Calculated properties

Within DFT (r2SCAN), Co at the Σ13 (320)[001] symmetric tilt grain boundary in fcc Cu (most stable site, one solute atom per 0.69 nm²) is found to have a shortest Co–Cu interatomic distance involving the solute of 2.64 Å, a q_Bader of the Co solute of 0.26 e, a Hirshfeld-partitioned magnetic moment of solute Co of 1.94 μ_B and a V_Voronoi of the Co solute of 13.5 Å^3.